First-principles data

At the DFT-LDA level, a bilayer of α-In2Se3-type Al2Se3 (fourfold side down) midway between AbBcA BaAcB and AbBcA CbBaC stacking (sites lettered from the bottom, anions in capitals) (remark: not checked against measurements; rough, as the gap is nearly or fully closed) shows an energy relative to AbBcA BaAcB stacking of 14.97 meV per unit cell, an interlayer spacing between the facing atomic planes of 3.293 Å and an electrostatic potential step (vacuum above minus below) of -3248.9 mV.
According to HSE06-D3(BJ) on r²SCAN+rVV10 geometries, a bilayer of α-In2Se3-type Al2Te3 (fourfold side down) in AbBcA CbBaC stacking (sites lettered from the bottom, anions in capitals) (remark: not checked against measurements; rough, as the gap is nearly or fully closed; sensitive to the layer spacing, which this method didn't relax) has an energy relative to AbBcA BaAcB stacking of 1.74 meV per unit cell.